Simulation summary

Formula & Symmetry & System & Method & Remark & Result \\
\hline
Cd2Zn5S6Te & R3m & neutral Zn vacancy (site 2 of 5), 42-atom cell & PBEsol & doubtful: the moment doesn't fit the electron count, so bands are partly filled on this k-mesh & total magnetization of the cell 0.807 μ_B; maximum spin magnetic moment on a single atom 0.127 μ_B \\
Ba1 O8 Ru1 V2 & P-3m1 & Ta at the vanadium position, 1 out of 6 & r2SCAN & - & total magnetization of the cell 6 μ_B; maximum spin magnetic moment on a single atom 1.210 μ_B \\
Ca2 Ga2 O5 & Ima2 & Cd at the Ga position (4-fold site), dopant: Cd, 25% & LDA & doubtful: the moment doesn't fit the electron count, so bands are partly filled on this k-mesh & total magnetization of the cell 0.625 μ_B; maximum spin magnetic moment on a single atom 0.155 μ_B \\
B3 In2 N5 & Cm & neutral N vacancy (site 5 of 5), 30 atoms/cell & OFR2 & - & total magnetization of the cell 0.999 μ_B; maximum spin magnetic moment on a single atom 0.288 μ_B \\
Mn1 Sb4 Se7 & C2/m & neutral O interstitial, 36 atoms/cell & PBEsol & not the ground state; doubtful & total magnetization of the cell 13 μ_B \\
Ni2GeO4 & Fd-3m & Sn substituting for Ni, 6.25% Sn & LDA & - & total magnetization of the cell 28.07 μ_B; maximum spin magnetic moment on a single atom 1.489 μ_B \\
α-Na2UO4 & - & N at the O position (5-fold site), dopant: N, 12.5% & AM05+U & doubtful & total magnetization of the cell 1 μ_B \\
Cu1 Na5 O2 S1 & P4/mmm & Mg at the Cu position, 1 out of 4 & vdW-DF2 & - & total magnetization of the cell 0.926 μ_B; maximum spin magnetic moment on a single atom 0.042 μ_B \\
Ag1 Bi1 Cu2 F8 & I422 & Cr at the Cu position, 1 out of 4 & PBEsol & doubtful: the moment doesn't fit the electron count, so bands are partly filled on this k-mesh & total magnetization of the cell 6.127 μ_B; maximum spin magnetic moment on a single atom 2.896 μ_B \\
Br2 H1 K1 & I4/mcm & S at the Br position, 1 out of 16 & WC & - & total magnetization of the cell 1 μ_B; maximum spin magnetic moment on a single atom 0.638 μ_B \\
Ca1 Cl6 Rb1 V1 & P312 & neutral vanadium interstitial, 27 atoms/cell & Hartree-Fock & - & total magnetization of the cell 11 μ_B; maximum spin magnetic moment on a single atom 2.778 μ_B \\
ordered In0.6Ga0.4N & Imm2 & neutral In vacancy (site 2 of 2), 30 atoms/cell & TASK & - & total magnetization of the cell 3 μ_B; maximum spin magnetic moment on a single atom 0.673 μ_B \\
ordered In0.75Al0.25N & Pc & C at the N position (site 4 of 4), 1 out of 16 & r2SCAN & - & total magnetization of the cell 1 μ_B; maximum spin magnetic moment on a single atom 0.404 μ_B \\
Al2 Ca1 O4 & P2_1/m & Na at the Al position (site 1 of 2), 1 out of 8 & GAM & - & total magnetization of the cell 2 μ_B; maximum spin magnetic moment on a single atom 0.454 μ_B \\
Ba3 O6 Se1 & R-3 & Cs at the Ba position (6-fold site), 1 out of 9 & WC & - & total magnetization of the cell 0.983 μ_B; maximum spin magnetic moment on a single atom 0.080 μ_B \\
ordered SnS1.6Se0.4 & P-3m1 & As at the S position (site 3 of 4), 1 out of 24 & r2SCAN+rVV10 & - & total magnetization of the cell 1 μ_B; maximum spin magnetic moment on a single atom 0.389 μ_B \\
zinc-blende CdTe & F-43m & W substituting for Cd, 1 in 16 & CAM-B3LYP & doubtful: the k-mesh, or the interpolation on it, may be too coarse & total magnetization of the cell 2 μ_B; maximum spin magnetic moment on a single atom 1.516 μ_B \\
O7 P1 Sn2 Sr4 & Cmm2 & pair in the far arrangement & PBEsol & doubtful: the moment doesn't fit the electron count, so bands are partly filled on this k-mesh & total magnetization of the cell 0.748 μ_B; maximum spin magnetic moment on a single atom 0.163 μ_B \\
As4 Ga3 In5 P4 & Cm & neutral Ga vacancy (site 3 of 3), 32 atoms/cell & HLE16 & doubtful: the moment doesn't fit the electron count, so bands are partly filled on this k-mesh & total magnetization of the cell 1.526 μ_B; maximum spin magnetic moment on a single atom 0.425 μ_B \\
ilmenite-type CaSnO3 & - & Pd at the Ca position, 1 out of 6 & r2SCAN & - & total magnetization of the cell 2 μ_B; maximum spin magnetic moment on a single atom 1.353 μ_B \\
Cs1 I2 K2 O1 Rb1 & I4mm & neutral Rb vacancy, 35 atoms/cell & HLE16 & - & total magnetization of the cell 0.999 μ_B; maximum spin magnetic moment on a single atom 0.470 μ_B \\
C1 Mn1 N2 & R-3m & As at the N position, 1 out of 16 & AK13 & - & total magnetization of the cell 0.000 μ_B; maximum spin magnetic moment on a single atom 4.586 μ_B \\
Ca1 Mg3 O4 & Cmmm & Bi at the Ca position, 1 out of 6 & optB86b-vdW & - & total magnetization of the cell 1 μ_B; maximum spin magnetic moment on a single atom 0.286 μ_B \\
BeTe & F-43m & Ge substituting for Te, 1 in 27 & PBEsol & doubtful: the moment doesn't fit the electron count, so bands are partly filled on this k-mesh & total magnetization of the cell 1.25 μ_B; maximum spin magnetic moment on a single atom 0.233 μ_B \\
C1 Ge4 Si7 & R3 & neutral Si vacancy (site 2 of 5), 24 atoms/cell & rev-vdW-DF2 & doubtful: the moment doesn't fit the electron count, so bands are partly filled on this k-mesh & total magnetization of the cell 0.520 μ_B; maximum spin magnetic moment on a single atom 0.099 μ_B \\
As1 Ga2 In2 Sb3 & Pm & neutral As interstitial, 32 atoms/cell & MS1 & - & total magnetization of the cell 0.999 μ_B; maximum spin magnetic moment on a single atom 0.146 μ_B \\
NaCl-type SnSe & - & Co at the Sn position, dopant: Co, 3.7% & PBEsol & doubtful & total magnetization of the cell 2.921 μ_B \\
Ca4IrO6 & R-3c & S substituting for O, 1 in 24 & r2SCAN & - & total magnetization of the cell 4 μ_B; maximum spin magnetic moment on a single atom 0.529 μ_B \\
beta-MgMoO4 & C2/m & Si substituting for Mg (site 2 of 2), 1 in 4 & MVS & - & total magnetization of the cell 2 μ_B; maximum spin magnetic moment on a single atom 0.731 μ_B \\
NaCl-type MnN & - & Pb at the Mn position, 1 out of 16 & SCAN+rVV10 & not the ground state; doubtful & total magnetization of the cell 56.26 μ_B \\
Hf3 S3 Se7 Sn2 & P3m1 & Cl at the S position (site 2 of 3), 1 out of 9 & r2SCAN+D3(BJ) & doubtful & total magnetization of the cell 0.473 μ_B; maximum spin magnetic moment on a single atom 0.081 μ_B \\
Al4 As1 In1 Sb4 & R3m & neutral Al antisite on the As site, 70 atoms/cell & SCAN+rVV10 & doubtful: the moment doesn't fit the electron count, so bands are partly filled on this k-mesh & total magnetization of the cell 1 μ_B; maximum spin magnetic moment on a single atom 0.081 μ_B \\